Computed values

When the reaction CH2CCH* → CH2CC* + H* on Cu(111) is calculated with optB88-vdW//rev-vdW-DF2 (remark: the same calculation in rev-vdW-DF2 missed its lab check), the ETS − EIS, with the adsorbed reactant as initial state is 1.48 eV.
We ran r²SCAN+rVV10//rev-vdW-DF2 on the bond-breaking step that turns adsorbed CH3CHCH into adsorbed CH3CCH plus hydrogen adatom on Al/Ni-terminated NiAl(110) (remark: the same calculation in rev-vdW-DF2 missed its lab check) and found that its ETS − EIS, with the adsorbed reactant as initial state is 0.64 eV.
We ran r²SCAN+rVV10//rev-vdW-DF2 on the reaction cyclo[CH2CH2CHCHCH]* → CpH* + H* on Al-terminated γ-TiAl(110) (remark: the same calculation in rev-vdW-DF2 missed its lab check; the slab's lower magnetic state isn't used) and found that its ETS − EIS, with the adsorbed reactant as initial state is 0.90 eV.
When SiH2Br2* dissociation to SiH2Br* + Br* at the (110) surface of molybdenum is calculated with optB88-vdW//rev-vdW-DF2 (remark: the same calculation in rev-vdW-DF2 missed its lab check; it probably has a faster way to split; further bonds break past the saddle), the ETS − EIS, with the adsorbed reactant as initial state is 0.09 eV and the TS energy vs. gas-phase reactant is -2.49 eV.
We ran optB88-vdW//rev-vdW-DF2 on the reaction SiBr3CH3* → SiBr2CH3* + Br* on Si-terminated tetragonal MoSi2(112) (remark: the same calculation in rev-vdW-DF2 missed its lab check) and found that its ETS − EIS, with the adsorbed reactant as initial state is 0.57 eV and its TS energy vs. gas-phase reactant is -0.08 eV.
When CH3CH* → CH3C* + H* on the Sc/Si-terminated ScSi(010) surface (lattice constants c < a < b) is calculated with RPBE//rev-vdW-DF2, the ETS − EIS, with the adsorbed reactant as initial state is 0.99 eV.
When the elementary step Al(N(CH3)2)Cl2* → N(CH3)2* + AlCl2* on Al3Ti(110) with Al termination is calculated with rev-vdW-DF2 (remark: this method missed its lab check), the ETS − EIS, with the adsorbed reactant as initial state is 0.93 eV and the TS energy vs. gas-phase reactant is -1.55 eV.
We ran rev-vdW-DF2 on CH3C(C)C(CH)CH3* dissociation to CH3C(C)C(C)CH3* + H* at the (0001) surface of ruthenium (remark: this method missed its lab check) and found that its ETS − EIS, with the adsorbed reactant as initial state is 0.30 eV.
We ran rev-vdW-DF2 on CHCHCHC* dissociation to CCHCHC* + H* at the (111) surface of iridium (remark: this method missed its lab check) and found that its ETS − EIS, with the adsorbed reactant as initial state is 0.32 eV.
When the reaction AlCl3* → AlCl2* + Cl* on Al-terminated θ-CuAl2(001) is calculated with RPBE//rev-vdW-DF2, the ETS − EIS, with the adsorbed reactant as initial state is 0.26 eV and the TS energy vs. gas-phase reactant is -0.87 eV.
When *SiClF2 → *SiClF + *F on CoSi2(111) (Si-terminated) is calculated with rev-vdW-DF2 (remark: this method missed its lab check), the ETS − EIS, with the adsorbed reactant as initial state is 0.59 eV.
We ran r²SCAN+rVV10//rev-vdW-DF2 on *PH3 → *PH2 + *H on Mo3Si(110) (Si-terminated) (remark: the same calculation in rev-vdW-DF2 missed its lab check) and found that its ETS − EIS, with the adsorbed reactant as initial state is 0.46 eV and its TS energy vs. gas-phase reactant is -0.95 eV.
We ran RPBE//rev-vdW-DF2 on the bond-breaking step that turns adsorbed Ti(NH3)Br into adsorbed Ti(NH2)Br plus hydrogen adatom on N/Ti-terminated TiN(100) and found that its ETS − EIS, with the adsorbed reactant as initial state is 0.67 eV.
When the reaction SiHN(C(CH3)(NCH(CH3)2))(CH(CH3)2)* → SiN(C(CH3)(NCH(CH3)2))(CH(CH3)2)* + H* on Co/Si-terminated CoSi(100) is calculated with RPBE//rev-vdW-DF2, the ETS − EIS, with the adsorbed reactant as initial state is 0.04 eV.
When HCl* → Cl* + H* on Si-terminated NiSi2(111) is calculated with rev-vdW-DF2 (remark: this method missed its lab check), the ETS − EIS, with the adsorbed reactant as initial state is 0.25 eV and the TS energy vs. gas-phase reactant is 0.05 eV.
When the reaction Ta((CH3)3CN)(N(CH3)2)3(NH)* → Ta((CH3)3CN)(N(CH3)2)3* + NH* on N-terminated ε-TaN(10-11) is calculated with optB88-vdW//rev-vdW-DF2 (remark: the same calculation in rev-vdW-DF2 missed its lab check; the saddle has no imaginary mode on a rigid slab; the barrier may be too low, as DFT didn't follow the whole path), the ETS − EIS, with the adsorbed reactant as initial state is 0.17 eV.
When CH3CHOH* dissociation to CH3CHO* + H* at the (0001) surface of cobalt is calculated with optB88-vdW//rev-vdW-DF2 (remark: the same calculation in rev-vdW-DF2 missed its lab check), the ETS − EIS, with the adsorbed reactant as initial state is 0.76 eV.
When the reaction Mo(NH2)Br4* → MoBr4* + NH2* on Mo/N-terminated β-Mo2N(001) is calculated with rev-vdW-DF2 (remark: this method missed its lab check), the ETS − EIS, with the adsorbed reactant as initial state is 0.83 eV.
When the elementary step SiF3N(CH3)2* + * → N(CH3)2* + SiF3* on tetragonal WSi2(112) with Si termination is calculated with RPBE//rev-vdW-DF2 (remark: the reactant is unbound in this method, so this means little), the ETS − EIS, with the adsorbed reactant as initial state is 0.76 eV.
We ran optB88-vdW//rev-vdW-DF2 on the elementary step SiH2SiH2* → 2SiH2* on silicon-terminated IrSi(011) (indexed with b < a < c) (remark: the same calculation in rev-vdW-DF2 missed its lab check; an adsorbate has partly split; a pose with a barely broken bond is lower) and found that its ETS − EIS, with the adsorbed reactant as initial state is 0.54 eV.
We ran rev-vdW-DF2 on the fragmentation of adsorbed Nb(CO)4 into Nb(CO)3 and CO adspecies on Si-terminated NbSi2(10-12) (remark: this method missed its lab check; the surface itself rearranges) and found that its ETS − EIS, with the adsorbed reactant as initial state is 0.61 eV.
When the reaction RhCp(CO)2* → RhCp(CO)* + CO* on Rh(211) is calculated with rev-vdW-DF2 (remark: this method missed its lab check; a bond is so stretched that an adsorbate may be little more than its pieces; a lower path, on which other bonds change too, may exist; the barrier may be far too high, as the path may not begin at the reactant's lowest pose; it probably has a faster way to split), the ETS − EIS, with the adsorbed reactant as initial state is 0.73 eV.
When the reaction SiF2I* → SiF2* + I* on Ni/Si-terminated NiSi(010) (axes b < a < c) is calculated with RPBE//rev-vdW-DF2, the ETS − EIS, with the adsorbed reactant as initial state is 0.25 eV.
We ran RPBE//rev-vdW-DF2 on CHOH* dissociation into HCO* and H* on the Si-terminated C49-TiSi2(021) surface (a < c < b) and found that its ETS − EIS, with the adsorbed reactant as initial state is 0.40 eV.